DFT results

Compound & Space group & Method & Remark & Formation energy [eV/atom] \\
\hline
CoPtGeSi & #26 & optB88-vdW & doubtful: it includes the strain energy of another functional's geometry & -0.37 \\
AgFeAs & P4/nmm & DFT-PBEsol & - & -0.05 \\
TiSiO$_{4}$ & #31 & optB86b-vdW & doubtful: it includes the strain energy of another functional's geometry & -3.02 \\
Nb2Se3Te & P3m1 & DFT-PBE & doubtful: it includes the strain energy of another functional's geometry & -0.74 \\
Ru$_{2}$PtAg & #156 & DFT-PBEsol & - & 0.06 \\
ordered AgBr$_{0.75}$Cl$_{0.25}$ & #215 & PET-MAD-S 1.6 (machine-learned potential) & - & -0.53 \\
MnCoAlSi & #216 & DFT-PBE & doubtful: it includes the strain energy of another functional's geometry & -0.41 \\
AgCu$_{2}$Sn$_{2}$ & #12 & PET-OMAD-S (machine-learned potential) & - & 0.05 \\